Computed values

crystal, space group, system, method, remark, result
CaYZn4, Imm2, -, r2SCAN, -, volume 20 Å³/atom
CaYAlHfO6, P-1, -, r2SCAN, -, ΔE_f -3.6 eV atom⁻¹
FeGa, Pnma, (102)-oriented surface, r2SCAN, -, surface formation energy 1.2 J/m²
Ba8Ga3, P-1, -, PBEsol, -, ΔE_f -0.2 eV atom⁻¹
SrTaF7, P21/m, -, r2SCAN, -, net magnetic moment μ 0.0 Bohr magnetons per atom
ZrAuZn, P6_3/mmc, (11-24)-oriented surface, r2SCAN, -, surface formation energy 1.5 J/m²
CoNi6Pb, P4/nmm, -, r2SCAN, the magnetic order is undecided, maximum on-site magnetic moment 1.99 μB; μ_0M_s 0.64 T; abs(P(E_F)) 71 %; FM stabilisation energy against the most favourable competing order 0.0 meV per magnetic atom
Mn2CoAs3, P-3m1, (01-12) surface, RPBE, -, hydrogen adsorption energy calculated with the RPBE functional -0.11 eV; sulfur adsorption energy calculated with the RPBE functional -0.57 eV; RPBE adsorption energy of H relative to that of S 0.47 eV
BaCu3Ni3Mn(P2O7)4, P2, -, r²SCAN+U, -, net magnetic moment μ 0.0 Bohr magnetons per atom
Li3InV2O8, P4_332, Vac_O×, r2SCAN, -, change in net magnetic moment per vacancy 0.00 μB
CuInZrSe2S, Cmcm, -, HSE06, -, calculated band gap E_g 0.6 eV
Cu6PtO8, Immm, -, r2SCAN, -, density 6.72 g/cm³; energy relative to competing phases 95 meV/atom; cohesive energy 4.10 eV atom⁻¹; density of states at the Fermi level 0.20 per eV per atom
V2Tc2Si, I4/mmm, (103)-oriented surface, r2SCAN, -, work function φ 4.2 eV
CdSnF6, Pn-3, -, r²SCAN+rVV10, -, calculated band gap E_g 4.8 eV
La2YMgO5Cl, Pcca, -, "a learned potential, on slabs that it relaxed and DFT didn't", -, "average surface energy of the equilibrium crystal shape from slabs relaxed with a machine-learned potential rather than DFT 0.56 J/m²; area fraction of the dominant facet family in the Wulff shape (MLIP-relaxed slabs, no DFT relaxation) 65 %; equilibrium morphology flatness from MLFF-optimised slabs without DFT re-optimisation 3.75; equilibrium crystal shape (ECS) elongation from MLFF-relaxed slabs without DFT relaxation 1; Wulff particle sphericity Ψ (surface slabs relaxed by a machine-learning force field, not DFT) 0.69"
RbLi2Bi2SbTe3Se3, C2/m, (001)-oriented surface, band alignment in G0W0 (on r²SCAN's bands), -, quasiparticle ionisation energy (IE) from G_0W_0 2.64 eV; electron affinity χ at the G_0W_0 level 0.98 eV
V2Ga5, P4/mbm, (401) surface, r²SCAN+rVV10, -, work function φ 4.6 eV
gallium monosulfide (GaS), P4_2/m, -, "r²SCAN+rVV10, without spin-orbit coupling, over all directions", -, conduction-band effective mass 1.78 mₑ
TaMo2O6, P42/mnm, -, HSE06, -, calculated band gap E_g 0.9 eV
CaLa31O32Se8S16, Pmm2, -, r2SCAN, -, density 5.52 g/cm³; energy relative to competing phases 19 meV/atom; cohesive energy 6.32 eV atom⁻¹
strontium pyroniobate (Sr2Nb2O7), P4_12_12, -, r²SCAN+rVV10, -, energy relative to competing phases 75 meV/atom
MoSi2-type Au2Al, I4/mmm, (110) surface, r2SCAN, -, work function φ 4.8 eV
NaLi2In3Rh4F24, R-3, -, r2SCAN, -, bulk elastic modulus 39 GPa
ZnBe2N2, P-3m1, -, HSE06, -, HSE06 Fermi surface complexity factor for electrons 4.9; HSE06 electron effective mass along the lightest direction 0.57 mₑ; maximum eigenvalue of the electron effective mass tensor at the HSE06 level 1.12 mₑ; minimum vertical separation between the two lowest conduction bands near the CBM (HSE06) 1.64 eV; assured n-type complexity factor calculated with the HSE06 hybrid functional 4.9; assured electron density-of-states effective mass (HSE06) 1.97 mₑ